[PET-OMat-S (machine-learned potential)] C5 N1 Nb8 (space group Cmmm, no. 65), -1% (010) biaxial strain: strain energy = 4.447 meV per atom, mean in-plane stress σ∥ (positive = tensile) = -5.804 GPa
[DFT (LDA)] Pb2SeTe (space group R-3m): volume per atom = 30 A^3/atom
[DFT-PBE] Cu1 W1 (space group P4/mmm, no. 123), -3% (001) biaxial strain: volume per atom = 14 A^3/atom
[DFT (LDA)] Cd3ZnSe4 (space group P1), on the lattice of Cd3ZnS4 (remark: doubtful: the cells may differ in a second way, such as a distortion that only some of them made, so their differences needn't come from the stated change): computed band gap = 0.8 eV
[MACE-MPA-0 (machine-learned potential)] Ag1 Au2 Co1 (space group Pmm2, no. 25): volume per atom = 17 A^3/atom
[hybrid DFT (HSE06)] gold(I) chloride, sheet, in-plane εxx = εyy = +1%: CBM depth below vacuum = 3.1 eV
[DFT-PBEsol] Al2 La1 Lu1 O6 (space group R32, no. 155): computed direct gap Eg,dir = 4.909 eV
[DFT-PBE] Al2 Cu1 Rh1 (space group P4/mmm, no. 123): volume per atom = 13 A^3/atom
[hybrid DFT (HSE06)] Ge1 Si1 Sn2 (space group P4̄m2, no. 115): computed band gap = 0.6 eV
[PET-MAD-S 1.6 (machine-learned potential)] aluminum tantalate (space group I4̄m2, no. 119), -3% (001) biaxial strain: strain energy = 25.61 meV per atom, mean in-plane stress σ∥ (positive = tensile) = -11.99 GPa
[DFT (LDA)] Hf1 S1 Se1 (space group P3̄m1, no. 164), under 8 GPa pressure: minimum optical phonon frequency ω_min at the Γ point (imaginary modes negative) = 44.41 cm⁻¹
[SevenNet-0 (machine-learned potential)] Zn2SnGeO6 (space group R3), -1% uniaxial strain along [0001]: strain energy = 0.554 meV per atom, uniaxial normal stress (compression negative) = -1.600 GPa
[DFT-PBEsol] Al2 Ni1 Pt1 (space group Pmn2₁, no. 31): maximum first-shell Pt–neighbour separation r_max = 2.740 Å
[rev-vdW-DF2] S2 Se2 Sn1 Zr1 (space group P2/m, no. 10): volume per atom = 25 A^3/atom
[DFT-PBE] Ni9 Pr1 Si2 (space group I4₁/amd, no. 141): volume per atom = 12 A^3/atom
[DFT (r2SCAN)] FeB-type TiSi (space group Pnma), +1.6% uniaxial strain along [010], other dimensions held: average DOS within approximately ±0.2 eV of the Fermi level = 0.279 states/eV per atom, strain energy = 2.981 meV per atom, uniaxial normal stress (compression negative) = 4.426 GPa